Calculated properties

DFT (PBEsol) predicts that In$_{3}$P$_{2}$Sb (space group P3m1) (remark: doubtful) has a shear modulus (Hill average) of 15.07 GPa, a Young's modulus (Hill average) of 41.54 GPa, an elastic constant C11 of 77.30 GPa, an elastic constant C12 of 58.82 GPa, an elastic constant C13 of 33.03 GPa and an elastic constant C33 of 109.0 GPa.